Calculated properties

- Sc3Pt7Si4 (space group C2/m), (111) surface: r2SCAN WF 4.43 eV
- Sc2Co3Ge5(0 1 0) (space group Cmc2_1), without spin polarization: r2SCAN WF 4.45 eV
- HfNi2Si3(1 1 6) (space group I4/mmm), without spin polarization: r2SCAN WF 4.61 eV
- HgGeS(0 1 1) (space group Pmmn): r2SCAN+rVV10 WF 4.40 eV
- Pt3Sb(1 1 4) (space group I4/mmm): r2SCAN WF 5.12 eV
- quicksilver(02-21) (space group R-3m): r2SCAN WF 4.32 eV; vs expt.: Hg (solid, R-3m): work function 4.49 eV (83 to 234 K, photoelectric threshold)
- Ba3LaS4(1 2 1) (space group P2/c): r2SCAN+rVV10 WF 1.73 eV
- C15 Laves phase CeIr2(1 1 0): PBEsol WF 4.27 eV